DFT results

HSE gives neutral Ar_i in PdPtLa2P2 [#187] (supercell size: 24 atoms, reference: pure elements) (remark: doubtful: it includes the strain energy of another functional's geometry) a ΔE_f of 5.6 eV.